{"compound": "B segregant at the Σ11 (113)[1-10] STGB in fcc Ag", "system": "A = 0.70 nm² per solute", "method": "PBEsol", "remark": "the same calculation in r2SCAN missed its lab check", "solute binding energy at the most stable site relative to an interstitial site in bulk Ag, negative if bound [eV]": -0.64}